Calculated properties

Na3AsSe3 (space group P213), +2.4% biaxial strain in the (001) plane by PBEsol (remark: doubtful) → hole mass (harmonic mean over directions) 2.031 m_e